First-principles data

With MACE-MPA-0 (machine-learned potential), we obtain for NiPtFeMn (P3m1) a K0 of 145 GPa.